Calculated properties

At the r2SCAN level, TiSnO4 [Cmmm] shows a density of 5.643 g/cm³, a mean distance to the nearest neighbour of 1.984 Å, a lattice constant a of 6.627 Å, a lattice constant b of 6.651 Å, a lattice constant c of 3.079 Å and a mean distance from the Ti site to its 6 nearest neighbours of 1.975 Å.
According to PBEsol, InZn<sub>3</sub>Mg<sub>4</sub> [No. 123] has a volume of 18.6 Å³/atom.